Calculated properties

According to DFT-r2SCAN, ThMgAl (I4/mmm, No. 139) has a mass per unit volume of 6.20 g/cm^3, an energy relative to competing phases of 27 meV/atom, an E_coh per atom of 3.97 eV atom⁻¹ and a DOS at the Fermi level of 0.54 per eV per atom.
At the r2SCAN+rVV10 level, Tl₃VCl₅ (P6₃/mcm, No. 193) shows a mass per unit volume of 6.00 g/cm^3, an energy relative to competing phases of 48 meV/atom and an E_coh per atom of 3.43 eV atom⁻¹.
According to vdW-DF3-opt2, GeSbAs₂Te (P1, No. 1) has a mass per unit volume of 6.08 g/cm^3, an energy relative to competing phases of 61 meV/atom and a DOS at the Fermi level of 0.02 per eV per atom.
According to DFT-r2SCAN, Na₂ZnSn (P1, No. 1) has a mass per unit volume of 3.55 g/cm^3, an energy relative to competing phases of 127 meV/atom, an E_coh per atom of 1.83 eV atom⁻¹ and a DOS at the Fermi level of 0.20 per eV per atom.
At the DFT-r2SCAN level, Na₆Pt₃H₁₀ (Fmmm, No. 69) shows a mass per unit volume of 4.68 g/cm^3, an energy relative to competing phases of 7 meV/atom and an E_coh per atom of 2.89 eV atom⁻¹.
At the r2SCAN+rVV10 level, LaRhTe (F-43m, No. 216) shows a mass per unit volume of 8.12 g/cm^3, an energy relative to competing phases of 28 meV/atom and an E_coh per atom of 5.45 eV atom⁻¹.
According to DFT-r2SCAN, LaRh₂Cu₃ (P6/mmm, No. 191) has a mass per unit volume of 9.27 g/cm^3, an E_coh per atom of 4.70 eV atom⁻¹ and a DOS at the Fermi level of 0.81 per eV per atom.
At the DFT-r2SCAN level, LaRh₆As₄ (P-6m2, No. 187) shows a mass per unit volume of 10.01 g/cm^3, an E_coh per atom of 5.11 eV atom⁻¹ and a DOS at the Fermi level of 0.509 per eV per atom.
At the r2SCAN+U level, Mn₂O₃(OH) (P2₁, No. 4) shows a mass per unit volume of 4.75 g/cm^3, an energy relative to competing phases of 43 meV/atom and a DOS at the Fermi level of 0.14 per eV per atom.
At the r2SCAN+rVV10 level, CsYHgO3 (Cmcm) shows a mass per unit volume of 6.35 g/cm^3, an energy relative to competing phases of 100 meV/atom and an E_coh per atom of 4.52 eV atom⁻¹.
According to DFT-r2SCAN, Sr₄NiCo₂O₉ (Cm, No. 8) has a mass per unit volume of 5.52 g/cm^3, an energy relative to competing phases of 27 meV/atom and an E_coh per atom of 5.10 eV atom⁻¹.
At the DFT-PBE level, LaAl₃B (I4mm, No. 107) shows a mass per unit volume of 4.36 g/cm^3, an energy relative to competing phases of 213 meV/atom, an E_coh per atom of 4.38 eV atom⁻¹ and a DOS at the Fermi level of 0.52 per eV per atom.